First-principles data

## V_O+H complex in a-SnZnO with Sn:Zn = 1:1, 12 electron-trapping sites sampled, Fermi level at the CBM
DFT-r2SCAN results
remark: a learned potential made the glass; not checked against measurements
sites stable in the +1 charge state, as a share of all sites: 92 %
sites stable in the -1 charge state, as a share of all sites: 8 %

## gas-phase ligand exchange Ru(C2H5)Cp(CO)2 + Al(CH3)3 → Ru(C2H5)(CH3)(CO)2 + Al(CH3)2Cp
PW6B95-D3(BJ)//ωB97X-D3(BJ) (ωB97X-V for some structures) results
remark: not checked against measurements
enthalpy of reaction at 298 K: 161.4 kJ/mol

## β-PbF2(111), reaction Pb* + 2 F* + CO(g) → Pb vacancy + PbF2(CO)(g) at a top Pb atom (originally bonded to 7 F), 1.35 nm² cell
HSE06-D3(BJ)//r²SCAN+rVV10 results
remark: not checked against measurements; the vacancy's form may be peculiar to r2SCAN+rVV10
ΔE_rxn per atom removed (overall reaction): 3.01 eV

## sinoite (Si2N2O), substitutional Cr impurity at the Si site, charge -1, spin 3/2, about C1 symmetry, nucleus: Si with 1 O at 1.64 Å and 3 N at 1.69 to 1.74 Å, 2.99 Å from the atom with the most spin
DFT-HSE06 results
Voronoi spin population of the atom: 0.009 electrons
s-projected spin magnetization within the atom's PAW sphere: 0.003 electrons
PAW-sphere p spin population of the atom: 0.004 electrons
Nd↑ − Nd↓ in the atom's PAW sphere: 0.001 electrons

## α-As2Te3 in C2/m, interstitial Ni atom
DD-RSH-CAM results
nearest-neighbour Ni–As distance, charge state +2: 2.57 Å
nearest-neighbour Ni–As distance, charge state +1: 2.40 Å
nearest-neighbour Ni–As distance, charge state 0: 2.47 Å

## amorphous As2Se3, one NH3 molecule, at one cell's lowest site, centred 2.76 Å from the nearest atom of the undisturbed glass, closest contact N to As 2.42 Å
r²SCAN+rVV10 results
remark: not checked against measurements; a learned potential made the glass
solution energy (relative to the free gas, negative if bound): -0.80 eV
vibrational zero-point contribution to the solution energy E_sol: 0.09 eV

## layered hexagonal (held flat) GaN with Lu on 33.3% of the cation sites, clamped to the wurtzite phase's (0001) plane at -2% biaxial strain, one quasi-random Ga32Lu16N48 cell
DFT (LDA) results
remark: the same calculation in HSE06 missed its lab check
calculated band-gap energy (counting any defect levels): 1.69 eV

## Si vacancy near the Si4O5N2/Si(001) interface, 3.4 Å into the Si from interface 1, Si coordination 4
DFT-r2SCAN results
remark: one site in one model; one charge is only metastable; the defect moves or rebonds away from this site; a nearby site is lower; a lower state of another sort isn't counted; not converged with the cell's size; the same calculation in HSE06 missed its lab check
trap energy ET − EV for the -2/-3 transition, referenced to the Si valence band: 1.14 eV

## AlN (aluminum nitride), pair made of a substitutional B impurity at the Al site and interstitial N, 0 charge state, S = 1/2, symmetry close to Cs
r²SCAN on HSE06 geometries results
total net spin on aluminum atoms: 0.05 electrons
total net spin on boron atoms: -0.01 electrons
total net spin on nitrogen atoms: 0.95 electrons

## amorphous In-Ga-Zn oxide (In:Ga:Zn = 2:1:1), O atom (neighbours In at 2.10 Å (which has 6 O), In at 2.22 Å (4 O), In at 2.32 Å (6 O), In at 2.36 Å (6 O); 2.91 Å from the defect) at an O vacancy with one H 2.4 Å away (charge 0; as H on metal; the missing O was bonded to 1 In and 2 Ga; the metals nearest to the vacant site are In at 1.8 Å, In at 2.4 Å, Ga at 2.6 Å, Zn at 3.0 Å and Ga at 3.5 Å)
HSE06 on r²SCAN geometries results
remark: not checked against measurements; a learned potential made the glass; this form is never the stable one in HSE06
¹⁷O isotropic hfcc: -65.0 MHz
smallest-magnitude principal component of the oxygen-17 hyperfine interaction: -40.0 MHz
¹⁷O HFC tensor principal value of intermediate magnitude: -41.0 MHz
principal value of A(¹⁷O) with the largest magnitude: -113 MHz

## Si2H6* → SiH3SiH2* + H* on Mo3Si(110), Si-terminated, 3.0 CO nm⁻² precoverage, in-plane cell area 1.35 nm²
harmonic transition-state theory on r²SCAN+rVV10//rev-vdW-DF2 results
remark: the same calculation in rev-vdW-DF2 missed its lab check on clean surfaces' barriers; an adsorbate has partly split; the saddle has no imaginary mode on a rigid slab
lg(k_fwd/s⁻¹) at 200 °C: 12.7
lg(k_fwd/s⁻¹) at 300 °C: 12.7
lg(k_fwd/s⁻¹) at 400 °C: 12.7
300 °C reverse rate constant per site at unit coverages, log10(k/s⁻¹): 8.9

## single Sn atom adsorbed on monolayer MoSe2
r²SCAN+rVV10 results
minimum adatom–Se distance in the ground-state adsorption geometry: 2.65 Å
vertical distance above the outermost atom of the clean surface, at the minimum-energy site: 2.61 Å
Bader charge in the ground-state adsorption site: 0.25 e
Hirshfeld spin moment (absolute value) of the adsorbed atom at its global-minimum adsorption site: 1.35 Bohr magnetons